Calculated properties

RbNd2CuS4 [No. 63], evaluated at temperature T = 300 K / r2SCAN meta-GGA / median mean free path (MFP) of heat-conducting phonons: 36 nm / κ-weighted median phonon speed: 2.2 km/s / median lifetime of the phonons responsible for heat conduction: 14 ps
Sr4SeS3 [No. 12], evaluated at temperature T = 300 K / r2SCAN+rVV10 / median mean free path (MFP) of heat-conducting phonons: 45 nm / κ-weighted median phonon speed: 2.4 km/s / median lifetime of the phonons responsible for heat conduction: 17 ps
PdCrF6 [P-1], at 600 K / r2SCAN+U / median mean free path (MFP) of heat-conducting phonons: 11 nm / κ-weighted median phonon speed: 3.2 km/s / median lifetime of the phonons responsible for heat conduction: 3.2 ps
nickel dioxide [No. 186], evaluated at temperature T = 600 K / r2SCAN+U+rVV10 / median mean free path (MFP) of heat-conducting phonons: 82 nm / κ-weighted median phonon speed: 5.2 km/s / median lifetime of the phonons responsible for heat conduction: 11 ps
Sr6SeS5 [No. 12], evaluated at temperature T = 300 K / r2SCAN+rVV10 / median mean free path (MFP) of heat-conducting phonons: 68 nm / κ-weighted median phonon speed: 2.6 km/s / median lifetime of the phonons responsible for heat conduction: 27 ps
type-d potassium copper trifluoride, evaluated at temperature T = 300 K / r2SCAN meta-GGA / median mean free path (MFP) of heat-conducting phonons: 3.9 nm / κ-weighted median phonon speed: 2.5 km/s / median lifetime of the phonons responsible for heat conduction: 1.6 ps
cubic Ni-I boracite (Ni3B7O13I), evaluated at temperature T = 300 K / r2SCAN+U / median mean free path (MFP) of heat-conducting phonons: 3.0 nm / κ-weighted median phonon speed: 2.5 km/s / median lifetime of the phonons responsible for heat conduction: 1.1 ps
Al2Se2S [No. 44], evaluated at temperature T = 600 K / r2SCAN+rVV10 / median mean free path (MFP) of heat-conducting phonons: 34 nm / κ-weighted median phonon speed: 2.4 km/s / median lifetime of the phonons responsible for heat conduction: 12 ps
Ba4Sn3O10 [I4/mmm], at 300 K / r2SCAN meta-GGA / median mean free path (MFP) of heat-conducting phonons: 23 nm / κ-weighted median phonon speed: 2.9 km/s / median lifetime of the phonons responsible for heat conduction: 8.5 ps
Al3BC3 [No. 185], evaluated at temperature T = 300 K / r2SCAN meta-GGA / median mean free path (MFP) of heat-conducting phonons: 370 nm / κ-weighted median phonon speed: 5.7 km/s / median lifetime of the phonons responsible for heat conduction: 53 ps
La2O2Te [P63/mmc], at 300 K / r2SCAN meta-GGA / median mean free path (MFP) of heat-conducting phonons: 39 nm / κ-weighted median phonon speed: 2.3 km/s / median lifetime of the phonons responsible for heat conduction: 15 ps
barium gallate [No. 173], evaluated at temperature T = 300 K / r2SCAN meta-GGA / median mean free path (MFP) of heat-conducting phonons: 24 nm / κ-weighted median phonon speed: 2.2 km/s / median lifetime of the phonons responsible for heat conduction: 10 ps